DFT results

amorphous HfO$_2$/amorphous Al$_2$O$_3$ heterostructure, Al atom (bonded to 1 H at 1.64 Å and 3 O at 1.74 to 1.78 Å; bonded to the added H; 0.2 Å into the amorphous Al2O3 from the interface) at an O vacancy with added H (charge -1; 0.3 Å into the amorphous HfO2 from the interface) in a stack
functional: DFT-HSE06
remark: one small model of the interface; includes a wider rearrangement of the stack
Al IAO charge (ground state): 1.19 e

amorphous Al2O3 on amorphous InGaZnO4, Al atom (bonded to 3 O at 1.75 to 1.78 Å and 1 N at 1.84 Å; bonded to the added N; 1.7 Å into the amorphous Al2O3 from the interface) at an O vacancy with 2 N in place of 2 O beside it (charge +2; 0.6 Å into the amorphous Al2O3 from the interface) in a stack
functional: DFT-HSE06
remark: one small model of the interface; includes a wider rearrangement of the stack; an unsure alignment; atoms move off their sites
Al IAO charge (ground state): 1.31 e